Calculated properties

When orthorhombic TaSbO<sub>5</sub> (Pmc2<sub>1</sub>) is calculated with r2SCAN, the formation energy is -2.3 eV per atom. We ran LAK on rhombohedral CdSnBr<sub>6</sub> (R-3) (remark: doubtful: it includes the strain energy of another functional's geometry) and found that its formation energy is -1.0 eV per atom. When cubic xenon difluoride (Fm-3m) is calculated with PET-MAD-S 1.6 (machine-learned potential) (remark: doubtful: it includes the strain energy of another functional's geometry), the formation energy is 0.3 eV per atom. In the lab, XeF2 (solid, I4/mmm) shows a formation enthalpy of -39.2 kcal/mol, or -0.567 eV/atom (298 K). When Nb4Re (I4/m) is calculated with r2SCAN, the formation energy is -0.2 eV per atom. When CuScBrI3 (P1) is calculated with optB88-vdW (remark: doubtful: it includes the strain energy of another functional's geometry), the formation energy is -1.4 eV per atom. When tetragonal MnFe<sub>5</sub>Ni<sub>2</sub> (I4/mmm) is calculated with optPBE-vdW (remark: doubtful: it includes the strain energy of another functional's geometry), the formation energy is 0.1 eV per atom. When trigonal V<sub>4</sub>Ga<sub>2</sub>GeC (P-3m1) is calculated with SevenNet-l3i5 (machine-learned potential), the formation energy is -0.4 eV per atom. When trigonal ordered Sn<sub>0.25</sub>Si<sub>0.75</sub>C<sub>2</sub> (P3m1) is calculated with LDA (remark: doubtful: it includes the strain energy of another functional's geometry), the formation energy is 0.6 eV per atom. We ran r2SCAN on orthorhombic Ti<sub>2</sub>NbCo<sub>3</sub> (Amm2) (remark: doubtful: it includes the strain energy of another functional's geometry) and found that its formation energy is 0.1 eV per atom. We ran HSE06 on tetragonal CaLaIr<sub>4</sub>As<sub>4</sub> (P4/mmm) (remark: doubtful: it includes the strain energy of another functional's geometry) and found that its formation energy is -0.8 eV per atom. When tetragonal ordered AlP<sub>0.25</sub>As<sub>0.25</sub>Sb<sub>0.5</sub> (I-42m) is calculated with SCAN (remark: doubtful: it includes the strain energy of another functional's geometry), the formation energy is -0.4 eV per atom. We ran r2SCAN on orthorhombic CaLaY<sub>2</sub>Te<sub>4</sub> (Imma) (Imma-ordered, unlike-pair fraction 62%) and found that its formation energy is -1.7 eV per atom. When trigonal PtHfMoS<sub>6</sub> (P3m1) is calculated with HSE06 (remark: doubtful: it includes the strain energy of another functional's geometry), the formation energy is -0.8 eV per atom. We ran PET-OMat-S (machine-learned potential) on tetragonal Ag<sub>6</sub>Si (P4/mmm) and found that its formation energy is 0.1 eV per atom. When trigonal Mo<sub>2</sub>CrRuN<sub>4</sub> (P3m1) is calculated with RPA@r2SCAN, the formation energy is -0.1 eV per atom. When monoclinic BeZn<sub>2</sub>Te<sub>2</sub>Se (Cm) is calculated with mBEEF (remark: doubtful: it includes the strain energy of another functional's geometry), the formation energy is -0.5 eV per atom.